We ran r2SCAN+rVV10 on a surface Ti atom (bonded to 5 N and H; 0.1 Å below the adsorbate-free surface's top heavy atom; one of 2 alike) beside intact adsorbed SiH2 on clean (100) surface of TiN (adsorbed at an areal density of 0.86/nm²) and found that its shortest bond length Ti-N is 2.05 Å, its longest bond length Ti-N is 2.19 Å and its bond length Ti-H is 2.05 Å.